Computed values

Ba4IrO6 (R-3c, No. 167) / r2SCAN / rms displacement of Ba along c at 298 K: 0.087 Å / Ba RMS displacement ⊥ c at 298 K: 0.091 Å / rms displacement of Ir along c at 298 K: 0.062 Å / Ir RMS displacement ⊥ c at 298 K: 0.067 Å / rms displacement of O along c at 298 K: 0.090 Å / O RMS displacement ⊥ c at 298 K: 0.096 Å